Calculated properties

| Compound | System | Theory | Remark | log10(k_rev/s⁻¹) at 300 °C, per site at unit coverages |
|---|---|---|---|---|
| reaction star-C4* → CCC* + C* on Co/Si-terminated CoSi(100) | star-C4: three bare carbon atoms around a fourth | harmonic transition-state theory on RPBE//rev-vdW-DF2 | the surface itself rearranges | 2.2 |